According to HSEsol, the monoclinic Mn<sub>4</sub>FeNi<sub>5</sub>(100) surface (C2/m, no. 12) (film thickness 11.5 Å) has a calculated bandgap energy of 0.00 eV.